First-principles data

ωB97X-D3(BJ) run on gaseous TaF5(NMe3)⁻, doublet, anion of: pentafluoro(trimethylamine)tantalum finished: highest Hirshfeld spin population on one F atom = 0.06, Hirshfeld spin population on the trimethylamine ligand = 0.04